(In0.75Lu0.25)2O3 (space group Ia-3, No. 206), statistically disordered mixed crystal
functional: r2SCAN
formation enthalpy: -2.33 eV atom⁻¹

Ti0.25Sc0.75B2 (space group P6/mmm), random alloy
functional: r2SCAN
mean separation between nearest-neighbor titanium and boron atoms: 2.47 angstrom
mean separation between nearest-neighbor scandium and boron atoms: 2.50 angstrom

α-calcium fluoride, neutral F vacancy, F-rich
functional: r2SCAN
defect formation energy (no ionic relaxation): 7.04 eV
ΔM_tot: 1 μB

GdCoSi2 (space group Cmcm), (001) surface, ending in GdCoSi2 over GdCoSi2
functional: r2SCAN
work function: 4.00 eV

(021) orthorhombic BaVN2 surface (space group Cmce, No. 64), top layer Ba, then N
functional: r2SCAN
mean of the two principal surface stresses (tension positive): -0.2 N/m

chalcopyrite magnesium silicon arsenide (space group I-42d, No. 122), Ni on the Mg site
functional: r2SCAN with HSE06 band edges
(+/0) CTL above the VBM: 0.08 eV
(+/0) CTL below the CBM: 1.73 eV
(0/-) CTL above the VBM: 1.06 eV
(0/-) CTL below the CBM: 0.75 eV

AlWO4 (space group C2/m), O migration by the vacancy mechanism, charge: -2, path: the easiest that leads in all three directions
functional: r2SCAN+U on a learned potential's paths
activation energy for migration in all three dimensions: 1.90 eV

sulvanite Cu3NbTe4 (space group P-43m, No. 215), native Nb interstitial
functional: HSE06
(2+/+) CTL above the VBM: 0.22 eV
(2+/+) CTL below the CBM: 1.30 eV
(+/0) CTL above the VBM: 1.07 eV
(+/0) CTL below the CBM: 0.45 eV
(0/-) CTL above the VBM: 1.39 eV
(0/-) CTL below the CBM: 0.13 eV

L10 CoPt (space group P4/mmm), dilute W solute
functional: r2SCAN
remark: it replaces Co
solution energy referenced to the solute chemical potential at saturation: 0.32 eV
relaxation volume ΔV_rel: 4.6 Å³ per solute atom
impurity magnetic moment: -0.3 μB

(110) cubic In3AlP4 surface (space group P-43m, No. 215), top layer InAlP2, then P, from the bulk band edges
functional: r2SCAN
valence band maximum below the vacuum level: 5.63 eV

silicon-I, pair made of B at a substitutional site and a Fe interstitial defect
functional: HSE06
remark: shallow levels aren't counted
highest charge state in which the defect is stable: 1 e
min. stable charge state: 0 e

La2SiO4I2 (space group P-1)
functional: r2SCAN+rVV10
monolayer thickness between outermost atomic centers: 8.10 angstrom
d_interlayer (bulk): 11.10 angstrom
shortest interlayer contact: 4.15 angstrom